clean (111) facet of Cu, reaction Hf(NEtMe)4 → Hf(NEtMe)3* + NEtMe* (Hf(NEtMe)4 = tetrakis(ethylmethylamido)hafnium) at a full inhibitor layer of acetic acid (bound by AcOH → C2H3O2* + ½ H2; 6.7 per nm²), less one molecule per cell,, 1.48 nm² supercell; r2SCAN+rVV10 (remark: the inhibitors move aside, over an unknown barrier); Bader charge on the reacting Cu atom in the transition state: 0.06 e; Bader charge on the reacting Hf atom in the transition state: 2.56 e; Bader charge on the reacting N atom in the transition state: -1.10 e